Computed values

the reaction Ti(N(CH3)2)3(Cp)* → Ti(N(CH3)2)2(Cp)* + N(CH3)2* on Si/Ti-terminated C54-TiSi2(131) (axes a < b < c) was studied in RPBE//rev-vdW-DF2 (remark: an adsorbate's ring lies on the surface, and has nearly left its metal; the reactant is unbound in this method, so this means little), where its activation energy from the adsorbed reactant equals 0.86 eV.